Calculated properties

* SrMgCu2Si2 in C2/m: GAM DOS within ~0.4 eV of EF 0.398 states/eV per atom
* SrCaAuN in Cmcm: HSE06 hybrid DFT (remark: doubtful: it includes the strain energy of another functional's geometry) formation enthalpy -0.69 eV per atom
* MoCr in Pm-3m: HSE12s calculated energy gap 0.00 eV
* Sr3SeS2 in P-3m1: HSE06 hybrid DFT hole eff. mass (directional harmonic avg.) 0.557 mₑ
* SrAgCu2Sb2 in P-3m1, Ga substituting for Sb, 1 in 8: HSE06 hybrid DFT substitution energy E_sub 0.59 eV
* Ca4PdIn in C2/c: rev-vdW-DF2 DOS within ~0.4 eV of EF 0.690 states/eV per atom
* YbPdPb in P-62m, (10-10) surface, film 20.3 angstroms in thickness: BEEF-vdW (remark: 4f levels left out) calculated energy gap 0.00 eV
* Mo2Ga2C in P63/mmc, Zn substituting for Mo, 1 in 16: WC DOS within ~0.4 eV of EF 0.390 states/eV per atom
* Sc3AsTe in P21/m, (100) surface, film 6.4 angstroms in thickness: r2SCAN+SOC DOS within ~0.2 eV of EF 1.074 states/eV per atom
* ScZr9In2 in P4/mmm, neutral vacancy on the Zr sublattice (V_Zr) (site 3 of 4), simulation box of 24 atoms: AM05 DOS within ~0.4 eV of EF 1.154 states/eV per atom
* Ba3CaSn2Sb4 in C2: r2SCAN meta-GGA (remark: doubtful: it includes the strain energy of another functional's geometry) ΔE_mix vs. Immm Ba2SnSb2 and Immm Ca2SnSb2 25.67 meV per atom
* Mg4ZnSSe4 in P1: HSE06 hybrid DFT calculated energy gap 3.54 eV
* CsPS3 in Immm, neutral vacancy on the S sublattice (V_S) (5-fold site), 40-atom simulation cell, with respect to the elemental phases: PBEsol+D3 (remark: doubtful: it includes the strain energy of another functional's geometry) formation enthalpy 1.15 eV
* PtCu3 in I4/mmm, Li incorporated on the Cu sublattice (Li_Cu) (site 2 of 2), 1 out of 24: mBEEF DOS within ~0.4 eV of EF 0.358 states/eV per atom
* MoCo5 in P-62m, (10-10) surface, film 3.8 angstroms in thickness: EAM (force field) γ_surf 2.09 J m⁻²
* Mg2SeS in Fmm2: HSE06 hybrid DFT cell volume per atom 30.6 Å³ per atom
* AgCu4Al3 in Pmma, Cd incorporated on the Ag sublattice (Cd_Ag), 1 out of 4: r2SCAN meta-GGA substitution energy E_sub 0.32 eV
* Tl2HgGeBr6 in R3, Pt incorporated on the Tl sublattice (Pt_Tl) (site 1 of 2), 1 out of 6: HSE06 hybrid DFT calculated occupied-unoccupied gap 1.411 eV, total spin moment per cell 1 Bohr magnetons, largest local spin magnetic moment μ_spin 0.517 Bohr magnetons
* Zr2PdAl2 in P4/mbm, (100) surface, film 19.4 angstroms in thickness: HSE06 hybrid DFT DOS within ~0.2 eV of EF 0.287 states/eV per atom
* Pt2NiCu5 in R3m: EAM (force field) Hill shear modulus 44.29 GPa, Hill Young's modulus EH 120.8 GPa, C11 228.1 GPa, C12 122.6 GPa, C13 96.94 GPa, C33 239.9 GPa
* V2PdAgS4 in P-3m1: r2SCAN meta-GGA DOS within ~0.2 eV of EF 0.402 states/eV per atom
* Hf8Ni6CuAu in Cm: r2SCAN meta-GGA crystallographic density Dx 12.75 g/cm3, mean nearest-neighbor separation 2.625 Å, cell parameter a 10.67 Å, unit-cell edge length b 8.211 Å, c-axis length 6.740 Å, angle between the a and c axes of the conventional cell 115.8 deg
* TiHfTaSe6 in Cm, 2D slab, 1 ML: r2SCAN+D3(BJ)+SOC (remark: doubtful: it includes the strain energy of another functional's geometry) formation enthalpy -1.14 eV per atom
* Ti6TaAlC4 in P-6m2, neutral vacancy on the Ti sublattice (V_Ti) (site 2 of 3), 48-atom simulation cell, with respect to the elemental phases: r2SCAN meta-GGA formation enthalpy 5.19 eV